Computed values

formula; case; method; remark; smallest-magnitude principal value of the ⁶⁹Ga hyperfine tensor [MHz]; intermediate-magnitude principal value of the ⁶⁹Ga hyperfine tensor [MHz]; gallium-69 hyperfine parameter along the principal axis of strongest coupling [MHz]
wurtzite GaN; Rh at the Ga position (RhGa), charge 0, spin 1, about C3v symmetry, nucleus: Ga with 4 N at 1.92 to 1.95 Å, 3.22 Å from the atom with the most spin, mean of 6 alike; HSE06 hybrid DFT; the isotropic part lacks core polarization; 1.34; 3.65; 5.55